Computed values

Formula	Case	Functional	Remark	Result
amorphous InGaZnO4 cooled from the melt at 3 K/ps	O atom (bonded to 1 In and 2 Ga at 1.84 to 2.15 Å), quenched structure 5, no defects	r2SCAN meta-GGA	such values missed their lab check; a learned potential made the glass	quadrupole coupling C_Q of ¹⁷O 1.98 MHz; field-gradient asymmetry η 0.87
amorphous indium gallium zinc oxide with an atomic ratio of In:Ga:Zn = 3:1:1	O atom (bonded to 3 In at 2.03 to 2.10 Å), quenched structure 2, no defects	r2SCAN meta-GGA	such values missed their lab check; a learned potential made the glass	quadrupole coupling C_Q of ¹⁷O 4.94 MHz; field-gradient asymmetry η 0.77
amorphous In-Ga oxide (In:Ga = 1:1)	O atom (bonded to 3 In and 1 Ga; 3.48 Å from the defect) at an O vacancy (charge 0; the missing O was bonded to 1 In and 2 Ga; nearest metals Ga at 1.5 Å, Ga at 1.6 Å, In at 2.3 Å, In at 3.5 Å and Ga at 3.6 Å)	r2SCAN meta-GGA	such values missed their lab check; a learned potential made the glass; includes a lasting rearrangement of the glass	quadrupole coupling C_Q of ¹⁷O -2.26 MHz; field-gradient asymmetry η 0.25
amorphous In-Ga-Zn oxide (In:Ga:Zn = 2:1:1)	O atom (bonded to 3 In and 1 Ga; 3.40 Å from the defect) at an O vacancy holding one H (charge +1; as H on metal; the missing O was bonded to 3 In and 1 Zn; nearest metals In at 1.9 Å, In at 2.2 Å, In at 2.3 Å, Ga at 3.5 Å and Zn at 3.5 Å)	HSE06 on r2SCAN geometries	such values missed their lab check; a learned potential made the glass; includes a lasting rearrangement of the glass	quadrupole coupling C_Q of ¹⁷O -2.75 MHz
amorphous In-Zn mixed oxide with a molar In-to-Zn ratio of 2:1	O atom (bonded to 4 In; 3.16 Å from the defect) at an O vacancy holding one H (charge +1; as H on metal; the missing O was bonded to 3 In; nearest metals In at 2.0 Å, In at 2.1 Å, In at 2.8 Å, In at 3.3 Å and In at 3.7 Å)	r2SCAN meta-GGA	such values missed their lab check; a learned potential made the glass	quadrupole coupling C_Q of ¹⁷O -2.15 MHz; field-gradient asymmetry η 0.74
amorphous indium gallium zinc oxide with an atomic ratio of In:Ga:Zn = 1:3:2	O atom (bonded to 1 In, 1 Ga and 1 Zn; 3.99 Å from the defect) at interstitial H (charge +1; as a hydroxyl; nearest metals Ga at 2.3 Å, Zn at 2.7 Å, In at 2.7 Å, Ga at 2.9 Å and In at 2.9 Å)	HSE06 on r2SCAN geometries	such values missed their lab check; a learned potential made the glass	quadrupole coupling C_Q of ¹⁷O 5.17 MHz
amorphous indium gallium zinc oxide with an atomic ratio of In:Ga:Zn = 4:1:1	O atom (bonded to 3 In; 2.53 Å from the defect) at interstitial H (charge -1; as H on metal; nearest metals In at 1.9 Å, In at 2.2 Å, In at 2.5 Å, In at 2.6 Å and Zn at 3.2 Å)	LAK on r2SCAN geometries	such values missed their lab check; a learned potential made the glass; usually not the lowest form at this charge; includes a lasting rearrangement of the glass	quadrupole coupling C_Q of ¹⁷O 4.16 MHz
Ga2O3 in the amorphous state	O atom (bonded to 3 Ga; 3.43 Å from the defect) at interstitial H (charge +1; as a hydroxyl; nearest metals Ga at 2.3 Å, Ga at 2.6 Å, Ga at 2.7 Å, Ga at 2.8 Å and Ga at 2.9 Å)	LAK on r2SCAN geometries	such values missed their lab check; a learned potential made the glass; includes a lasting rearrangement of the glass	quadrupole coupling C_Q of ¹⁷O 5.30 MHz